r2SCAN meta-GGA gives the (010) surface of Zr3CuO (Cmcm) a surface energy of 1.61 J/m².

r2SCAN meta-GGA gives the (102̄) surface of Y₃Cu₃O₈ (P2₁, monoclinic) a surface energy of 0.86 J/m².